DFT results

HSE06 hybrid DFT run on N on O's site in a stack of amorphous SiO2 between TiN(001) electrodes with 1.7 more O per nm², 1.9 Å from the electrode's outer plane at interface 1, at a site bonded to 2 Si + 1 Ti, 8.6×10¹³ per cm² (remark: one site in one model; not checked against measurements) finished: defect formation energy, EF set by the metal electrode, μ from the total energies of the N2 and O2 molecules = 2.83 eV
r2SCAN+rVV10 run on HfO2, tetragonal, S.G. P42/nmc, 12.5% of cation sites occupied by Sn, zero pressure, one Hf28Sn4O64 SQS (remark: this method missed its lab check; the tetragonal cell is distorted, and is tetragonal only on average) finished: ΔE vs. Pca2_1 = 62.6 meV per formula unit
r2SCAN meta-GGA run on theta-TaN (P-6m2), Pd on Ta's site (remark: not checked against measurements) finished: lowest principal value of the force dipole tensor (positive when it dilates the crystal) = -4.2 eV, middle principal value of the elastic dipole tensor Pij (positive = expands the crystal) = 5.5 eV, largest eigenvalue of the defect force-dipole tensor (positive when the defect expands the lattice) = 5.5 eV
r2SCAN-D4//ωB97X-D3(BJ) run on the gas-phase dissociation Ga(CH2Ph)Cl2 → GaCl2 + CH2Ph (remark: not checked against measurements) finished: 0 K bond dissociation energy = 2.40 eV
r2SCAN meta-GGA run on sinoite (disilicon dinitride oxide), substitutional Bi impurity at the Si site (Bi_Si), net charge +1 e (remark: such values missed their lab check) finished: O 1s XPS binding energy shift from the pristine host (initial-state approximation, one atom 2.0 Å away from the defect center) = 1.57 eV, initial-state ΔEB(N 1s) w.r.t. perfect crystal (avg. of 2 atoms at r = 2.0 Å from defect center, lower-valued of 2 site types at this r) = 1.50 eV, N 1s BE shift vs. defect-free bulk in the initial-state approximation (single atom 2.0 Å from the defect centre, higher-valued of 2 environments at this distance) = 1.62 eV, initial-state N 1s BE shift vs. the perfect crystal (avg. of 2 atoms, 3.2 Å from defect center) = 0.90 eV, O 1s XPS binding energy shift from the pristine host (initial-state approximation, one atom 3.3 Å away from the defect center) = 0.81 eV, N 1s XPS binding energy shift from the pristine host (initial-state approximation, one atom 3.6 Å away from the defect center) = 0.76 eV
PBEsol on HSE06 geometries run on baddeleyite-type hafnium(IV) oxide, substitutional W impurity at the Hf site (W_Hf), charge -1, spin 3/2, about C1 symmetry, nucleus: Hf with 7 O at 2.04 to 2.24 Å, 3.41 Å from the atom with the most spin (remark: hardly checked against measurements for such a metal; the isotropic part lacks core polarization) finished: Hf-177 isotropic HFCC = 6.03 MHz, ¹⁷⁷Hf anisotropic hyperfine parameter b (A∥ = a + 2b) = 0.13 MHz
r2SCAN meta-GGA run on I2 stacking fault on (0001) in a random wurtzite Ga0.833Sc0.167N alloy, before any segregation (remark: this method missed its lab check) finished: stacking-fault energy γSF = 140 mJ/m²
r2SCAN-D4//ωB97X-D3(BJ) run on the gas-phase ion-pair formation e⁻ + MeCH=NH → CH3CHN⁺ (rearranged) + H⁻ + e⁻, parent molecule: ethanimine (remark: not checked against measurements) finished: thermodynamic threshold (T = 0 K) = 9.53 eV
ωB97M-V//ωB97X-D3(BJ) run on gas-phase ligand exchange Ir(acac)(cod) + BH3 → IrH(cod) + BH2OC(CH3)(CHC(CH3)(O)), acac: acetylacetonate, cod: 1,5-cyclooctadiene (remark: not checked against measurements) finished: enthalpy change at 298 K from the separated reactants to the singlet activated complex of step 2 of 2 = -43.5 kJ/mol
RPBE on r2SCAN geometries run on Rh (Fm-3m), Be on Rh's site at the intrinsic stacking fault on (111) (remark: not checked against measurements) finished: E_seg at the site nearest the fault plane, negative for binding = -0.161 eV
r2SCAN meta-GGA run on Cu at the Mo Σ3 (111) symmetric tilt GB with [1-10] tilt axis (bcc), substituted for Mo where the boundary is most open, one solute atom per 0.69 nm² of grain boundary (remark: this method missed its lab check) finished: segregation energy from substitutional solution in bulk molybdenum (negative when the solute is bound) = -0.58 eV
rev-vdW-DF2 run on CCHCHCO adsorbed on Ru(10-11) finished: Bader net charge Q_ads = -1.23 e, change in work function due to adsorption of one adsorbate per 0.93 nm² = -0.53 eV, highest-frequency harmonic mode of the adsorbate = 3086 cm^-1